Simulation summary

compound, symmetry, functional, result
cesium zinc titanium selenide Cs2ZnTiSe4, Fddd, r2SCAN+rVV10, Se 4p electron count per atom (filled states) 4.9; mean energy of the filled selenium 4p states measured from the valence band edge -1.52 eV
La2RhPd, Amm2, DFT-r2SCAN, Pd 4d electron count per atom (filled states) 9.2; centroid of the occupied Pd 4d PDOS (EF = 0) -3.51 eV
Ca7Pd2Au2 intermetallic, Imm2, DFT-r2SCAN, Pd 4d electron count per atom (filled states) 9.7; centroid of the occupied Pd 4d PDOS (EF = 0) -2.92 eV; Au 5d electron count per atom (filled states) 9.9; centroid of the occupied Au 5d PDOS (EF = 0) -4.91 eV
lanthanum silver selenide La6AgSe5, C2/m, r2SCAN+rVV10, Se 4p electron count per atom (filled states) 4.4; centroid of the occupied Se 4p PDOS (EF = 0) -4.31 eV
barium palladium tin sulfide BaPd2SnS4, I-42m, DFT-r2SCAN, Ba 5p electron count per atom (filled states) 6.0; centroid of the occupied Ba 5p PDOS (EF = 0) -12.97 eV; Pd 4d electron count per atom (filled states) 9.2; centroid of the occupied Pd 4d PDOS (EF = 0) -2.45 eV; Sn 5s electron count per atom (filled states) 1.3; centroid of the occupied Sn 5s PDOS (EF = 0) -8.64 eV
lead thorium chloride PbThCl14, P1, r2SCAN+rVV10, Pb 6s electron count per atom (filled states) 1.3; mean energy of the filled lead 6s states measured from the valence band edge -8.18 eV; Pb 6p electron count per atom (filled states) 1.6; Th 6d electron count per atom (filled states) 2.0; Th 5f electron count per atom (filled states) 0.6; mean energy of the filled thorium 5f states measured from the valence band edge -1.39 eV
RbCuZrTe3, P21/m, r2SCAN+rVV10, Rb 4p electron count per atom (filled states) 6.0; mean energy of the filled rubidium 4p states measured from the valence band edge -11.99 eV; Cu 3d electron count per atom (filled states) 9.8; mean energy of the filled copper 3d states measured from the valence band edge -2.70 eV; Zr 4d electron count per atom (filled states) 2.8; Te 5s electron count per atom (filled states) 1.8
Sr2GeP2, P2_1/c, r2SCAN+rVV10, Ge 4s electron count per atom (filled states) 1.4; mean energy of the filled germanium 4s states measured from the valence band edge -9.18 eV; Ge 4p electron count per atom (filled states) 2.8; P 3p electron count per atom (filled states) 4.4; mean energy of the filled phosphorus 3p states measured from the valence band edge -2.00 eV
SrZn2Bi2 intermetallic, P-3m1, r2SCAN+rVV10, Zn 3d electron count per atom (filled states) 10; centroid of the occupied Zn 3d PDOS (EF = 0) -7.63 eV; Bi 6s electron count per atom (filled states) 1.8; centroid of the occupied Bi 6s PDOS (EF = 0) -11.24 eV; Bi 6p electron count per atom (filled states) 4.7; centroid of the occupied Bi 6p PDOS (EF = 0) -2.54 eV
CaSbO2Cl, Cmcm, DFT-r2SCAN, Cl 3p electron count per atom (filled states) 5.7; mean energy of the filled chlorine 3p states measured from the valence band edge -2.69 eV
indium uranium oxide InU3O10, P-1, r2SCAN+U, U 5f electron count per atom (filled states) 2.5; mean energy of the filled uranium 5f states measured from the valence band edge -2.69 eV; O 2p electron count per atom (filled states) 4.5; mean energy of the filled oxygen 2p states measured from the valence band edge -3.28 eV
hafnium manganese boride Hf2MnB2, P4/mbm, DFT-r2SCAN, Hf 5d electron count per atom (filled states) 3.0; centroid of the occupied Hf 5d PDOS (EF = 0) -2.61 eV; Mn 3d electron count per atom (filled states) 5.9; centroid of the occupied Mn 3d PDOS (EF = 0) -1.27 eV; B 2p electron count per atom (filled states) 2.6; centroid of the occupied B 2p PDOS (EF = 0) -2.97 eV
SrAuAl3 intermetallic, I4mm, DFT-r2SCAN, Au 5d electron count per atom (filled states) 9.6; centroid of the occupied Au 5d PDOS (EF = 0) -5.50 eV; Al 3p electron count per atom (filled states) 2.4; centroid of the occupied Al 3p PDOS (EF = 0) -2.94 eV
lithium cerium molybdenum oxide Li2CeMoO4, I-4m2, r2SCAN+U, O 2p electron count per atom (filled states) 5.0; mean energy of the filled oxygen 2p states measured from the valence band edge -5.37 eV
Ce6Pd13Cd4 intermetallic, Im-3m, DFT-r2SCAN, Cd 4d electron count per atom (filled states) 9.9; centroid of the occupied Cd 4d PDOS (EF = 0) -9.16 eV
barium cadmium antimonide Ba3Cd2Sb4, C2/m, r2SCAN+rVV10, Ba 5p electron count per atom (filled states) 6.0; centroid of the occupied Ba 5p PDOS (EF = 0) -13.74 eV; Cd 4d electron count per atom (filled states) 10; centroid of the occupied Cd 4d PDOS (EF = 0) -8.99 eV; Sb 5s electron count per atom (filled states) 1.8; centroid of the occupied Sb 5s PDOS (EF = 0) -8.87 eV
Mg2IrAu intermetallic, P4/mmm, DFT-r2SCAN, Ir 5d electron count per atom (filled states) 8.6; centroid of the occupied Ir 5d PDOS (EF = 0) -2.28 eV; Au 5d electron count per atom (filled states) 9.8; centroid of the occupied Au 5d PDOS (EF = 0) -5.20 eV
Li2YScAg2In2, P-4m2, DFT-r2SCAN, Y 4d electron count per atom (filled states) 2.3; centroid of the occupied Y 4d PDOS (EF = 0) -2.02 eV; Sc 3d electron count per atom (filled states) 1.9; centroid of the occupied Sc 3d PDOS (EF = 0) -1.58 eV; Ag 4d electron count per atom (filled states) 9.7; centroid of the occupied Ag 4d PDOS (EF = 0) -5.44 eV
Zr3Fe4Ge2, P-62m, DFT-r2SCAN, Zr 4d electron count per atom (filled states) 3.2; centroid of the occupied Zr 4d PDOS (EF = 0) -2.24 eV; Fe 3d electron count per atom (filled states) 6.7; centroid of the occupied Fe 3d PDOS (EF = 0) -2.45 eV; Ge 4s electron count per atom (filled states) 1.3; centroid of the occupied Ge 4s PDOS (EF = 0) -9.23 eV
Ba2Cu2In, Cmmm, DFT-r2SCAN, Ba 5p electron count per atom (filled states) 6.0; centroid of the occupied Ba 5p PDOS (EF = 0) -13.87 eV; Cu 3d electron count per atom (filled states) 9.9; centroid of the occupied Cu 3d PDOS (EF = 0) -2.82 eV; In 5s electron count per atom (filled states) 1.7; centroid of the occupied In 5s PDOS (EF = 0) -5.06 eV
V2MnRu intermetallic, Fm-3m, DFT-r2SCAN, V 3d electron count per atom (filled states) 3.9; centroid of the occupied V 3d PDOS (EF = 0) -2.46 eV; Mn 3d electron count per atom (filled states) 5.7; centroid of the occupied Mn 3d PDOS (EF = 0) -2.86 eV; Ru 4d electron count per atom (filled states) 7.3; centroid of the occupied Ru 4d PDOS (EF = 0) -3.60 eV
tin ditelluride (SnTe2), R-3m, r2SCAN+rVV10, Sn 5s electron count per atom (filled states) 1.5; centroid of the occupied Sn 5s PDOS (EF = 0) -7.53 eV; Sn 5p electron count per atom (filled states) 2.3; Te 5s electron count per atom (filled states) 1.8; centroid of the occupied Te 5s PDOS (EF = 0) -10.95 eV; Te 5p electron count per atom (filled states) 4.2
Sc2FeGa3, P-1, DFT-r2SCAN, Ga 4p electron count per atom (filled states) 2.5; centroid of the occupied Ga 4p PDOS (EF = 0) -2.96 eV
NiAu2Te2, Ibam, DFT-r2SCAN, Te 5p electron count per atom (filled states) 4.3; centroid of the occupied Te 5p PDOS (EF = 0) -4.07 eV
TaOBrCl2, C2/m, r2SCAN+rVV10, Cl 3p electron count per atom (filled states) 5.3; mean energy of the filled chlorine 3p states measured from the valence band edge -1.95 eV
Ti2NiC, Cmcm, DFT-r2SCAN, Ti 3d electron count per atom (filled states) 2.8; centroid of the occupied Ti 3d PDOS (EF = 0) -2.63 eV; Ni 3d electron count per atom (filled states) 8.8; centroid of the occupied Ni 3d PDOS (EF = 0) -2.65 eV; C 2p electron count per atom (filled states) 3.4; centroid of the occupied C 2p PDOS (EF = 0) -3.28 eV
lanthanum nickel nitride LaNiN3, Cmmm, DFT-r2SCAN, N 2p electron count per atom (filled states) 3.6; centroid of the occupied N 2p PDOS (EF = 0) -5.03 eV
Ag3Au4Zn4 intermetallic, P-1, DFT-r2SCAN, Ag 4d electron count per atom (filled states) 9.9; centroid of the occupied Ag 4d PDOS (EF = 0) -4.92 eV; Au 5d electron count per atom (filled states) 9.8; centroid of the occupied Au 5d PDOS (EF = 0) -4.96 eV; Zn 3d electron count per atom (filled states) 10; centroid of the occupied Zn 3d PDOS (EF = 0) -7.83 eV
indium phosphate (InPO4), C222_1, DFT-r2SCAN, In 5s electron count per atom (filled states) 0.5; mean energy of the filled indium 5s states measured from the valence band edge -5.54 eV; In 5p electron count per atom (filled states) 0.7; mean energy of the filled indium 5p states measured from the valence band edge -3.85 eV; P 3p electron count per atom (filled states) 1.0; mean energy of the filled phosphorus 3p states measured from the valence band edge -4.67 eV
lanthanum nickel antimonide LaNiSb, P6_3/mmc, DFT-r2SCAN, La 5d electron count per atom (filled states) 2.1; centroid of the occupied La 5d PDOS (EF = 0) -2.50 eV; La 4f electron count per atom (filled states) 0.2; centroid of the occupied La 4f PDOS (EF = 0) -1.64 eV; Ni 3d electron count per atom (filled states) 9.0; centroid of the occupied Ni 3d PDOS (EF = 0) -1.54 eV
KCrP2S7, C2, DFT-r2SCAN, K 3p electron count per atom (filled states) 6.0; mean energy of the filled potassium 3p states measured from the valence band edge -13.25 eV; Cr 3d electron count per atom (filled states) 4.7; mean energy of the filled chromium 3d states measured from the valence band edge -1.77 eV; P 3p electron count per atom (filled states) 2.8; S 3p electron count per atom (filled states) 4.6
NbRuRhAu intermetallic, Pmmm, DFT-r2SCAN, Au 5d electron count per atom (filled states) 9.4; centroid of the occupied Au 5d PDOS (EF = 0) -5.63 eV